Simulation summary

## YTiIrO6 [C2/c]
DFT-r2SCAN results
effective mass of holes at an angle of 2° to [10−1]: 5.1 m₀
hole effective mass along the b axis: 6.4 m₀
hole effective mass m_h* at 29° from the (100) normal: 15 m₀